Calculated properties

DFT-PBEsol predicts that ScInN2 [P3m1] has an E$_{form}$ of -0.91 eV/atom.

PBE+D3(BJ) gives KO3Br [R3m] (remark: doubtful: it includes the strain energy of another functional's geometry) an E$_{form}$ of -0.73 eV/atom. Measurements on it find a formation enthalpy of -360.2 kJ/mol (298 K).